An ordered monolayer of the thiol C12H26S (R-SH → RS* + ½ H2, R = dodecyl) on bare Cu(111) surface (5.21 molecules/nm², 2 per cell) was studied in r2SCAN+rVV10 on rev-vdW-DF2 geometries (remark: this kind of calculation missed its lab check; without the metal adatoms that real thiolates bind; such changes were mostly too negative), where its change in work function on coating equals -1.49 eV.